Formula  Case  Theory  WBI(Si–Sb_leaving)  IAO charge on the central Si atom [e]  IAO charge on the leaving Sb [e]  Wiberg bond index of the forming Si–F bond
first transition state in the aqueous cleavage of the Si-Sb bond of SiH2(OH)-SbH2 (a cluster model of antimony-doped silicon) by HF2⁻ with NH4⁺  3 further explicit waters, etchant at 1 mol/L, its parts already together, associative path; at this point: Si-F forms  ωB97M-V/SMD//B3LYP-D4  0.97  0.85  0.16  0.15